{"formula": "Sr2LaFe3O9", "sg": "P-3m1, No. 164", "xc": "r²SCAN+rVV10", "remark": "doubtful: it includes the strain energy of another functional's geometry", "ΔEf [eV atom⁻¹]": -2.53}
{"formula": "CsRbCaCl2Br2", "sg": "I4mm, No. 107", "xc": "LDA", "remark": "doubtful: it includes the strain energy of another functional's geometry", "ΔEf [eV atom⁻¹]": -2.29}
{"formula": "vacancy-ordered double perovskite Rb2SnBr6", "xc": "PET-OMat-S (machine-learned potential)", "ΔEf [eV atom⁻¹]": -1.36}
{"formula": "TaRu2In", "sg": "Fm-3m, No. 225", "xc": "LDA", "ΔEf [eV atom⁻¹]": -0.31}
{"formula": "Ba2SrY", "sg": "Pmmm, No. 47", "xc": "TM", "ΔEf [eV atom⁻¹]": 0.21}
{"formula": "V4Cr", "sg": "I4/m", "xc": "SevenNet-l3i5 (machine-learned potential)", "ΔEf [eV atom⁻¹]": -0.07}
{"formula": "LiHfPdGa", "sg": "F-43m", "xc": "PET-OMAD-S+D3(BJ) (machine-learned potential)", "ΔEf [eV atom⁻¹]": -0.64}
{"formula": "AgRhS2", "sg": "R-3m, No. 166", "xc": "PBEsol", "ΔEf [eV atom⁻¹]": -0.39}
{"formula": "Ag5Sn", "sg": "R32", "xc": "rSCAN", "ΔEf [eV atom⁻¹]": 0.01}
{"formula": "TiSTe", "sg": "P-6m2, No. 187", "xc": "rVV10", "ΔEf [eV atom⁻¹]": -0.86}
{"formula": "Fr2Cs2CuBr3", "sg": "Cmmm, No. 65", "xc": "r2SCAN", "ΔEf [eV atom⁻¹]": -1.40}
{"formula": "Sc3Te2Se", "sg": "P-3m1", "xc": "RPA@r²SCAN", "remark": "doubtful: it includes the strain energy of another functional's geometry", "ΔEf [eV atom⁻¹]": -1.39}
{"formula": "K3Cu3As2", "sg": "R-3m", "xc": "PBEsol", "ΔEf [eV atom⁻¹]": -0.27}
{"formula": "RbBiS2", "sg": "R3m, No. 160", "xc": "vdW-DF2", "ΔEf [eV atom⁻¹]": -0.95}
{"formula": "BaSrCa4P4", "sg": "C2/m, No. 12", "xc": "AM05", "ΔEf [eV atom⁻¹]": -1.17}
{"formula": "Ga3ScO6", "sg": "R-3", "xc": "r2SCAN", "ΔEf [eV atom⁻¹]": -2.38}
{"formula": "Mg2NiAu3", "sg": "R-3m, No. 166", "xc": "revTPSS", "remark": "doubtful: it includes the strain energy of another functional's geometry", "ΔEf [eV atom⁻¹]": -0.23}
{"formula": "YScZnIn", "sg": "F-43m", "xc": "HSE06", "remark": "doubtful: it includes the strain energy of another functional's geometry", "ΔEf [eV atom⁻¹]": -0.47}
{"formula": "Y3BiO7", "sg": "Cmcm", "xc": "r2SCAN", "ΔEf [eV atom⁻¹]": -3.00}
{"formula": "La2ZnGa", "sg": "P4/mmm, No. 123", "xc": "r2SCAN", "ΔEf [eV atom⁻¹]": -0.48}
{"formula": "BaCaSn2Te4", "sg": "P2/m", "xc": "r2SCAN", "ΔEf [eV atom⁻¹]": -1.07}
{"formula": "BeHgS2", "sg": "Pmc21", "xc": "r²SCAN+SOC", "ΔEf [eV atom⁻¹]": -0.69}
{"formula": "MgPb4SSe4", "sg": "R3m, No. 160", "xc": "PET-OMAD-S (machine-learned potential)", "ΔEf [eV atom⁻¹]": -0.48}
{"formula": "La2Rh3Ge", "sg": "R-3m, No. 166", "xc": "HSE06", "ΔEf [eV atom⁻¹]": -1.01}